Task: estimate the harmonic transition-state theory on optB88-vdW//rev-vdW-DF2 result for the F-transfer step from adsorbed SiF(CH3)3 to the Mo(110) surface, SiF(CH3)3* → Si(CH3)3* + F* (remark: the same calculation in rev-vdW-DF2 missed its lab check on barriers).
Answer: log₁₀ of the forward rate constant k_f (s⁻¹) at 200 °C 3.5, log₁₀ of the forward rate constant k_f (s⁻¹) at 300 °C 4.8, log₁₀ of the forward rate constant k_f (s⁻¹) at 400 °C 5.7, log10 k_b (s⁻¹ per site, unit coverages) at 300 °C 2.5 and log10 of the reaction probability per gas-surface collision at 300 °C -5.7